First-principles data

DD-RSH-CAM gives interstitial W (W$_{i}$) in zirconium silicate (space group I4$_{1}$/amd) (remark: a lower state may be missing; spin-orbit coupling matters here, and is left out; less sure for a partly filled d or f shell; the carriers may be the host's own; a charge may not be stable; this method missed its lab check) a transition level above valence band (-2/-4) of 7.12 eV and a transition level below conduction band (-2/-4) of 0.85 eV.
HSE06 gives interstitial Fe (Fe$_{i}$) in 2H-tungsten disulfide (remark: a lower state may be missing; less sure for a partly filled d or f shell; this method missed its lab check) a transition level above valence band (+1/0) of 1.35 eV and a transition level below conduction band (+1/0) of 0.24 eV.
r2SCAN+rVV10 predicts that substitutional Ag on the Pt site in freestanding 1T-PtS$_{2}$ monolayer (remark: such values missed their lab check) has a transition level above valence band (+1/0) of 0.16 eV, a transition level below conduction band (+1/0) of 1.90 eV, a transition level relative to the vacuum level (+1/0) of -6.52 eV, a transition level above valence band (0/-1) of 1.38 eV, a transition level below conduction band (0/-1) of 0.68 eV and a transition level relative to the vacuum level (0/-1) of -5.30 eV.
HSE06 predicts that C on O's site next to Si on Ga's site in beta-Ga2O3 (space group C2/m) (in its lowest form at each charge) (remark: the pair may not be bound; not checked against measurements) has a transition level above valence band (+1/0) of 3.02 eV, a pressure coefficient of the transition level's height above the valence band (+1/0) of -2 meV/GPa and a pressure coefficient of the transition level's depth below the conduction band (+1/0) of 48 meV/GPa.
DD-RSH-CAM gives interstitial N (N$_{i}$) in C-type yttrium oxide (remark: a lower state may be missing; the guest may have taken a host atom's site; the host's gap may be too wide; this method missed its lab check) a transition level above valence band (-1/-3) of 4.62 eV and a transition level below conduction band (-1/-3) of 2.46 eV.
HSE06 predicts that Au adatom on free-standing monolayer GaTe (remark: the same atoms are lower as another defect; such values missed their lab check) has a transition level above valence band (+1/0) of 0.85 eV, a transition level below conduction band (+1/0) of 1.33 eV, a transition level relative to the vacuum level (+1/0) of -4.88 eV, a transition level above valence band (0/-1) of 1.92 eV, a transition level below conduction band (0/-1) of 0.25 eV and a transition level relative to the vacuum level (0/-1) of -3.81 eV.
G0W0 from r2SCAN + r2SCAN+rVV10 relaxation energies gives Pd on the In site (Pd$_{In}$) in indium phosphide (remark: less sure for a partly filled d or f shell; not converged with the cell's size; not checked against measurements) a transition level above valence band (+1/0) of 0.34 eV.
DD-r2SCAN gives a pair made of F on the O site and a Mg-site vacancy (F$_{O}$–V$_{Mg}$) in magnesium oxide (in its lowest form at each charge) (remark: not checked against measurements) a transition level above valence band (0/-1) of 1.87 eV, a pressure coefficient of the transition level's height above the valence band (0/-1) of 3 meV/GPa and a pressure coefficient of the transition level's depth below the conduction band (0/-1) of 62 meV/GPa.
HSE06 gives a pair made of a Ge-site vacancy and interstitial F (V$_{Ge}$–F$_{i}$) in zinc-blende Si$_{0.5}$Ge$_{0.5}$ (space group F-43m) (an ordered alloy, in its lowest form at each charge) (remark: the spin is unsure; not checked against measurements) a transition level above valence band (-1/-2) of 1.04 eV, a pressure coefficient of the transition level's height above the valence band (-1/-2) of -3 meV/GPa and a pressure coefficient of the transition level's depth below the conduction band (-1/-2) of -15 meV/GPa.
r2SCAN with HSE06 band edges gives interstitial P (P$_{i}$) in α-silicon nitride (remark: a lower state may be missing; the host's gap may be too narrow) a transition level above valence band (+2/+1) of 2.00 eV, a transition level below conduction band (+2/+1) of 4.13 eV, a transition level above valence band (+1/0) of 2.54 eV, a transition level below conduction band (+1/0) of 3.59 eV, a transition level above valence band (0/-1) of 3.52 eV and a transition level below conduction band (0/-1) of 2.61 eV.
HSE06 gives Li on Ga's site in ZnInGaO4 (space group R3m) (remark: a charge may not be stable; the host's gap may be too narrow) a transition level above valence band (+1/0) of 0.63 eV, a transition level below conduction band (+1/0) of 2.43 eV, a transition level above valence band (0/-1) of 0.76 eV and a transition level below conduction band (0/-1) of 2.29 eV.
r2SCAN+rVV10 with HSE06 band edges gives Ge on S's site in wurtzite CdS (space group P63mc) (remark: a charge may not be stable) a transition level above valence band (+2/+1) of 0.92 eV, a transition level below conduction band (+2/+1) of 1.31 eV, a transition level above valence band (+1/0) of 1.05 eV and a transition level below conduction band (+1/0) of 1.18 eV.
r2SCAN+rVV10 predicts that Pb_S in free-standing monolayer 2H-MoS$_{2}$ (remark: such values missed their lab check) has a transition level above valence band (+2/+1) of -0.64 eV, a transition level below conduction band (+2/+1) of 2.40 eV, a transition level relative to the vacuum level (+2/+1) of -6.80 eV, a transition level above valence band (+1/0) of 0.27 eV, a transition level below conduction band (+1/0) of 1.50 eV and a transition level relative to the vacuum level (+1/0) of -5.89 eV.
rev-vdW-DF2 gives free-standing h-BN monolayer with an P adatom (remark: such values missed their lab check) a transition level above valence band (+1/0) of 0.22 eV, a transition level relative to the vacuum level (+1/0) of -5.75 eV, a transition level above valence band (0/-1) of 2.98 eV and a transition level relative to the vacuum level (0/-1) of -2.99 eV.
r2SCAN with HSE06 band edges gives Cu on Si's site in α-quartz SiO2 (space group P3221) (remark: less sure for a partly filled d or f shell; an unsure finite-size correction; the host's gap may be too narrow; this method missed its lab check) a transition level above valence band (-1/-2) of 4.93 eV and a transition level below conduction band (-1/-2) of 2.86 eV.
r2SCAN gives a pair made of a S substitutional and interstitial F (S$_{Si}$–F$_{i}$) in silicon (in its lowest form at each charge) a transition level above valence band (+1/0) of 0.74 eV, a pressure coefficient of the transition level's height above the valence band (+1/0) of -12 meV/GPa and a pressure coefficient of the transition level's depth below the conduction band (+1/0) of -5 meV/GPa.